Sr2CaCl6 (space group #189) by r2SCAN meta-GGA -> calculated band gap 5.1 eV
Tl2CuScBr6 (space group Fm-3m) by r2SCAN meta-GGA -> calculated band gap 2.0 eV
AuSn2 (space group #205) by r2SCAN meta-GGA -> calculated band gap 0.0 eV; vs experiment: AuSn2 (Pbca): band gap 0 eV (a metal, no gap)
RbSbBrF3 (space group #2) by HSE06 hybrid DFT -> calculated band gap 4.8 eV